Simulation summary

Formula	Space group	Case	Method	Remark	Formation enthalpy [eV]
Ba6HfO8	Fm-3m	neutral Ba interstitial, 30-atom cell, from the pure elements	MS1	doubtful: it includes the strain energy of another functional's geometry	1.6